Computed values

Stillinger-Weber (force field) run on rhombohedral ordered Cd0.75Hg0.25S0.5Te0.5 (R3m) finished: lowest Γ-point phonon frequency excluding acoustic modes (imaginary reported as negative) = 37.69 cm⁻¹
hybrid DFT (HSE06) run on rhombohedral In2SrP2 (R-3m) finished: computed smallest direct gap = 0.854 eV
r²SCAN+D3(BJ)-ATM run on tetragonal AgLaOSe (P4/nmm) finished: cell volume per atom = 20 Å³ per atom
HSE03+SOC run on cubic Cr4TaTi (F-43m) finished: DOS near E_F (about ±0.2 eV) = 0.443 states/eV per atom
DFT (r2SCAN) run on trigonal ordered CuGa0.5Al0.5O2 (P-3m1), at 4 GPa finished: cell volume per atom = 10 Å³ per atom
DFT (r2SCAN) run on triclinic CaGe2O5 finished: low-frequency dielectric constant = 11; vs observed: CaGe2O5 (phase not stated): static permittivity 10.9 (ceramic, at 10 GHz)
DFT (PBEsol) run on orthorhombic Ag2GeTe3 (Cmc2_1) finished: Θ_D (elastic) = 165.1 K
PET-OMat-S (machine-learned potential) run on CaPt2GaSi (I4mm) (remark: without LO-TO splitting) finished: highest optical phonon frequency at Γ = 361 cm⁻¹
PET-OMat-S (machine-learned potential) run on hexagonal Al2Co (P-62m) finished: C44 = 64.90 GPa, Poisson's ratio (Hill) = 0.292, v_L (polycrystal) = 6.843 km/s, isotropic aggregate V_S = 3.707 km/s, Θ_D (elastic) = 522.2 K
hybrid DFT (HSE06) run on LuInAl2O6 (P-3m1) finished: computed E_g = 4.4 eV
PET-MAD-S 1.6 (machine-learned potential) run on PtPd2Au (P4/mmm) finished: C44 = 57.68 GPa, Poisson's ratio (Hill) = 0.389, v_L (polycrystal) = 3.867 km/s, isotropic aggregate V_S = 1.650 km/s, Θ_D (elastic) = 221.7 K
HISS run on Ta2PtTi3 (R-3m) finished: lowest Γ-point phonon frequency excluding acoustic modes (imaginary reported as negative) = 59.30 cm⁻¹